First-principles data

crystal	space group	case	functional	remark	result
otherwise bare Si(001)-2×1	-	band of the bend of GeH bonded to three Si (2 modes per cell) at the reacting site before the step H* + H* → H2(g) (at the two atoms of one dimer (Si-H and Ge-H)), 2.4 nm² cell	rev-vdW-DF2	-	harmonic wavenumber (intensity-weighted mean) 537 cm-1
dried amorphous SiO2 substrate with exposed, strained silicon sites and 1.4 × 10¹⁴ free OH groups per cm²	-	C atom (in C4F6; bonded to 2 C and F) of reacted hexafluorobutadiene (inserted into a surface Si-O bond), coverage 0.69 per nm²	r²SCAN ΔSCF on r²SCAN+rVV10 geometries	not checked against measurements; one small patch, and a learned potential made the glass; the surface is metastable, as it has a lower form; other products may be lower	core-level C 1s binding-energy shift (relative to C bonded to 2 C and F in gaseous C4F6) -0.81 eV; initial-state part of the C 1s shift (relative to C bonded to 2 C and F in gaseous C4F6) -0.03 eV; final-state (screening) part of the C 1s shift (relative to C bonded to 2 C and F in gaseous C4F6) -0.78 eV
gas-phase reaction W(C2Me2)(CO)5 → W(C2Me2)(CO)4 + CO	-	C2Me2: 2-butyne	a collision-limit estimate on CCSD(T)//PBE0-D3(BJ)	not checked against measurements	log10 of an upper bound on the high-pressure rate constant in s⁻¹ (200 °C) 8.9; log10 of an upper bound on the high-pressure rate constant in s⁻¹ (300 °C) 10.4; log10 of an upper bound on the high-pressure rate constant in s⁻¹ (400 °C) 11.3
indium arsenide (InAs)	#216	Sn_In at the ISF on the (111) plane, charge +1, relative to its site in the bulk on the polar fault's lower-energy side	PBEsol on rescaled r²SCAN geometries (VASP)	not checked against measurements; uncertain by about 0.005 eV from the potential step across the fault	site energy (0.4 Å from the fault's middle towards the cation face, in hexagonal stacking) 0.015 eV; site energy (3.1 Å from the fault's middle towards the anion face, in hexagonal stacking) 0.030 eV; site energy (4.0 Å from the fault's middle towards the cation face, in cubic stacking) 0.002 eV
non-crystalline InGaZnO4 formed by cooling at 3 kelvin per picosecond	-	O atom (bonded to 2 In and 2 Zn; 3.24 Å from the defect) at interstitial H (charge +1; as a hydroxyl; nearest metals Zn at 2.3 Å, Ga at 2.4 Å, In at 2.5 Å, In at 2.8 Å and Zn at 3.0 Å)	HSE06 on r²SCAN geometries	such values missed their lab check; a learned potential made the glass; includes a lasting rearrangement of the glass; the sign means little, as η is near 1	quadrupole coupling C_Q of ¹⁷O -2.14 MHz
intermediate in the aqueous cleavage of the In-O bond of In(OH)2(H2O)-OGa(OH)2(H2O) (a cluster model of an oxide of In, Ga, Zn or Sn, such as IGZO or ITO) by HF	-	3 further explicit waters, etchant at 1 mol/L, a path on which the metal first binds the new group; at this point: with the bond whole and a new group other than water on the metal	B3LYP-D4/C-PCM	-	In-O distance (bond to the leaving group) 2.195 Å; In-F distance (new bond) 2.072 Å; angle between the new bond and the bond to the leaving group 90 degrees
clean (110) facet of W	-	tetrakis(ethylmethylamido)hafnium adsorbed on a full inhibitor layer of bis(dimethylamino)dimethylsilane (bound by SiMe2(NMe2)2 → SiC4H12N* + C2H6N*; 1.3 per nm²), less one molecule per cell,, 1.48 nm² cell, gas at 10 Pa	transition-state theory on r²SCAN+rVV10	not checked against measurements; with estimated vibrations	log10 of the equilibrium fractional coverage by the intact molecule, ignoring reactions (250 °C) 0.0
gas-phase dissociative ionization e⁻ + SnH2(NMe3) → SnH(NMe3)⁺ + H + 2 e⁻	-	-	PBE0-D3(BJ)//ωB97X-D3(BJ)	not checked against measurements	thermochemical threshold energy at 0 K 8.52 eV